Crystal  Symmetry  Functional  Result
InAlPAs  No. 156  DFT-r2SCAN  shear modulus (Hill average) 37.47 GPa; Young's modulus (Hill average) 95.63 GPa; elastic constant C11 123.7 GPa; elastic constant C12 48.70 GPa; elastic constant C13 36.27 GPa; elastic constant C33 151.5 GPa
AlB3SbAs3  R3m  PET-OMAD-S+D3(BJ) (machine-learned potential)  shear modulus (Hill average) 65.12 GPa; Young's modulus (Hill average) 161.6 GPa; highest zone-centre vibration of the computed cell 664.6 cm⁻¹; energy of mixing from AlB3Sb4 and AlB3As4 in the P-43m structure 32.18 meV/atom